Simulation summary

| Compound | Symmetry | Case | Method | Work function φ [eV] |
|---|---|---|---|---|
| TaMn | Pm-3m | (211) surface, no spin | r²SCAN | 3.83 |
| TiCo4Ga3 | I4/mmm | (114) surface | r²SCAN | 4.62 |
| tetragonal CuHfSiAs(103) slab | P4/nmm | - | GGA-PBEsol | 4.36 |
| Nb2NiSi2 | Immm | (112) surface, no spin | r²SCAN | 4.59 |
| epsilon-InAu₃(010) slab | - | - | GGA-PBEsol | 4.71 |
| Hf4ZrN5 | I4/m | (001) surface | GGA-PBEsol | 2.34 |
| rhombohedral W₆Mo intermetallic | R-3 | (40-41)-oriented surface | r²SCAN | 4.29 |
| orthorhombic hafnium copper silicide Hf₂CuSi₄(170) slab | Cmcm | - | r²SCAN | 4.41 |
| trigonal yttrium hafnium nitride YHf₂N₃(10-12) slab | P-3m1 | - | r²SCAN | 1.77 |
| HfNb5C4 | C2/m | (001) surface | r²SCAN | 3.24 |
| hexagonal scandium indium sulfide Sc₂InS(10-10) slab | P6₃/mmc | - | r²SCAN | 3.38 |
| tetragonal erbium nickel silicide ErNi₂Si₂(112) slab | I4/mmm | treated as non-magnetic | r²SCAN | 4.39 |